DFT results

| Crystal | Space group | Case | Functional | Remark | Conduction band minimum below the vacuum level [eV] | lab value |
|---|---|---|---|---|---|---|
| ordered Cs0.5K0.5Br(11-20) slab | R-3m, No. 166 | 7.4 Å thick layer | DFT (PBE) | - | 1.70 | - |
| Ga2SeS | R3m | sheet, 1 layer | HSE06@PBE | doubtful | 3.35 | - |
| alpha-cristobalite SiO2 | P41212 | (001) surface, 8.6 Å film | DFT-LDA | - | 4.48 | SiO2 (phase not stated): electron affinity 0.9 eV |
| In3PAs2(010) slab | Imm2, No. 44 | 19.2 Å thick layer | PW91 | - | 4.24 | - |